{"formula": "SnSi2", "sg": "I-4m2", "case": "(100) surface, 4.1 Å film, hydrogen-capped", "xc": "SCAN", "ionization energy [eV]": 5.03}
{"formula": "Ga2InN3", "sg": "Imm2", "case": "(010)-oriented surface, thickness t = 10.0 Å", "xc": "rev-vdW-DF2", "remark": "doubtful: it includes the strain energy of another functional's geometry", "surface energy [J/m2]": 1.85}